Calculations on Pca2_1 Hf0.5Zr0.5O2:Si with 6.25% Si on the cation sublattice and 3.12% uncompensated O vacancies on the O sublattice (no applied stress, random alloy modelled by one Hf15Zr15Si2O62 SQS, single-domain, axis convention: 1 the longest axis, 3 parallel to P on the fluorite-referenced branch) with PBEsol (remark: not checked against measurements; the polar phase is strongly distorted; functionals disagree widely) yield a d33,f of a substrate-clamped film along the c axis of -5.05 pm/V. With r²SCAN+rVV10, we obtain for wurtzite-type GaN with magnesium substituted on 8.33% and hafnium on 8.33% of the cation sites ((0001) film, ε_xx = ε_yy = -2%, single SQS cell (Ga40Mg4Hf4N48), single ferroelectric domain) (remark: this method missed its lab check) an effective piezoelectric coefficient d33,f of a clamped film along the film normal of 2.42 pm/V.